DFT results

Nb2BP (P63/mmc); HISS; lowest optical phonon at the zone centre (negative if imaginary): 143.4 cm⁻¹